Simulation summary

formula, symmetry, functional, E_f [eV atom⁻¹]
MnNi2, I4/mmm, GGA-PBE, 0.00